monoclinic HfO2 (P21/c), vacancy on O's site, fourfold O site, neutral by HSE06 (remark: a lower structure may have been missed; this charge state may not be the stable one) -> distance of the 2 nearest-neighbour Hf atoms from the vacant lattice site 2.13 angstrom, distance from the vacancy site to the 3rd–4th closest Hf atoms 2.23 angstrom, distance of the 2 nearest-neighbour O atoms from the vacant lattice site 2.50 angstrom, distance of the 3rd closest oxygen atom from the vacancy center 2.58 angstrom